First-principles data

tetragonal Sr4CuO5 (I4/m, #87) by HSE -> largest on-site spin moment 0.705 μ_B
monoclinic NiAu5In4 (C2/m, #12) by HSE -> formation energy from the elements -0.17 eV/atom
Ba2Au4Sn2SeS5Te2 (P1), on the lattice of Ba2Ag4Sn2SeS5Te2 by GGA-PBEsol -> average electron effective mass 0.35 m_0
hexagonal Al4SiC4 (P63mc, #186), at 3 GPa by PBEsol+D3(BJ) -> hole conductivity effective mass (directional harmonic mean) 1.085 m_0
tetragonal Ba2AgLiTe2F2 (P-4m2, #115), +4.5% shear strain between [001] and [100] by r²SCAN -> average distance from each atom to its closest neighbor 2.731 Å, shortest Te nearest-neighbour distance 2.797 Å, largest Te–ligand distance in the first coordination shell 2.895 Å
O3-NaScO2 (R-3m, #166), +6.75% shear strain between [0001] and [1-100] by TASK -> computed band-gap energy 5.25 eV
rhombohedral W4Cr9 (R-3m, #166) by GGA-PBEsol -> bulk modulus B_0 294 GPa
β-tin monosulfide by mBJ -> hole conductivity effective mass (directional harmonic mean) 0.165 m_0; vs lab value: SnS (orthorhombic, Pnma): hole mass 0.95 m_e (density-of-states)